TiCoCuGa (F-43m) by r2SCAN+SOC -> magnetic anisotropy energy density -0.078 MJ/m³, magnetocrystalline anisotropy energy -0.025 meV per magnetic atom
Ca2Mn2P2N (C2/m) by r2SCAN+SOC -> magnetic anisotropy energy density 0.031 MJ/m³, magnetocrystalline anisotropy energy 0.011 meV per magnetic atom
MnNi3 (C2/m, No. 12) by r2SCAN+SOC -> magnetic anisotropy energy density 0.41 MJ/m³, magnetocrystalline anisotropy energy 0.029 meV per magnetic atom, μ₀H_a 0.69 T, magnetic hardness parameter √(K/(μ₀M_s²)) 0.48, theoretical limit of the magnetic energy product (BH)_max 436 kJ/m³ [experiment: MnNi3 (L1_2, Pm-3m): magnetic anisotropy constant = 0.03 MJ/m³]
Mn3Al (Pmmm, No. 47) by r2SCAN+SOC -> magnetic anisotropy energy density 0.044 MJ/m³, magnetocrystalline anisotropy energy 0.0051 meV per magnetic atom
KMnVS3 (Cmcm) by r2SCAN+SOC -> magnetic anisotropy energy density 0.034 MJ/m³, magnetocrystalline anisotropy energy 0.014 meV per magnetic atom
ZrFe2GeC (Cmcm) by r2SCAN+SOC -> magnetic anisotropy energy density 0.36 MJ/m³, magnetocrystalline anisotropy energy 0.074 meV per magnetic atom
Rh3B (Cmcm, No. 63) by r2SCAN+SOC -> magnetic anisotropy energy density 0.085 MJ/m³, magnetocrystalline anisotropy energy 0.0085 meV per magnetic atom
CsCrGe2Br8 (P-3, No. 147) by r2SCAN+SOC -> magnetic anisotropy energy density -0.020 MJ/m³, magnetocrystalline anisotropy energy -0.046 meV per magnetic atom
Rb2LiCrS4 (Fddd, No. 70) by r2SCAN+SOC -> magnetic anisotropy energy density 0.013 MJ/m³, magnetocrystalline anisotropy energy 0.018 meV per magnetic atom
Gd2Zn2SbAsO2 (P4mm) by r2SCAN+SOC -> magnetic anisotropy energy density -0.21 MJ/m³, magnetocrystalline anisotropy energy -0.096 meV per magnetic atom
V3Mn5 (Cmmm) by r2SCAN+SOC -> magnetic anisotropy energy density 0.0026 MJ/m³, magnetocrystalline anisotropy energy 0.0002 meV per magnetic atom
Fe2MnAl (Immm) by r2SCAN+SOC -> magnetic anisotropy energy density 0.18 MJ/m³, magnetocrystalline anisotropy energy 0.019 meV per magnetic atom
SrCoAsO6 (P312, No. 149) by r2SCAN+SOC -> magnetic anisotropy energy density -0.81 MJ/m³, magnetocrystalline anisotropy energy -0.56 meV per magnetic atom
Pd9Pt2Zn (P4/mmm) by r2SCAN+SOC -> magnetic anisotropy energy density 0.085 MJ/m³, magnetocrystalline anisotropy energy 0.0086 meV per magnetic atom
FeRh5Ir2 (I4/mmm) by r2SCAN+SOC -> magnetic anisotropy energy density 0.44 MJ/m³, magnetocrystalline anisotropy energy 0.30 meV per magnetic atom
Zr3Co2Zn3 (P-62m, No. 189) by r2SCAN+SOC -> magnetic anisotropy energy density -0.18 MJ/m³, magnetocrystalline anisotropy energy -0.077 meV per magnetic atom
Fe2PtAu (Pmmm) by r2SCAN+SOC -> magnetic anisotropy energy density 3.34 MJ/m³, magnetocrystalline anisotropy energy 0.60 meV per magnetic atom, μ₀H_a 6.2 T, magnetic hardness parameter √(K/(μ₀M_s²)) 1.52, theoretical limit of the magnetic energy product (BH)_max 363 kJ/m³
Fr2FeF6 (I4/mmm, No. 139) by r2SCAN+SOC -> magnetic anisotropy energy density -0.95 MJ/m³, magnetocrystalline anisotropy energy -1.1 meV per magnetic atom
Fe4Rh5Cu (P4/mmm, No. 123) by r2SCAN+SOC -> magnetic anisotropy energy density -0.60 MJ/m³, magnetocrystalline anisotropy energy -0.13 meV per magnetic atom
FeNiSi (Pnma, No. 62) by r2SCAN+SOC -> magnetic anisotropy energy density 0.29 MJ/m³, magnetocrystalline anisotropy energy 0.061 meV per magnetic atom
CrTiSe4 (P2/m, No. 10) by r2SCAN+SOC -> magnetic anisotropy energy density 0.039 MJ/m³, magnetocrystalline anisotropy energy 0.032 meV per magnetic atom
Na4CrO4 (P-1) by r2SCAN+SOC -> magnetic anisotropy energy density 0.0056 MJ/m³, magnetocrystalline anisotropy energy 0.0043 meV per magnetic atom
Ni2Rh5Pt (I4/mmm, No. 139) by r2SCAN+SOC -> magnetic anisotropy energy density -0.044 MJ/m³, magnetocrystalline anisotropy energy -0.0042 meV per magnetic atom
MnFePt2 (Cmmm, No. 65) by r2SCAN+SOC -> magnetic anisotropy energy density 1.76 MJ/m³, magnetocrystalline anisotropy energy 0.31 meV per magnetic atom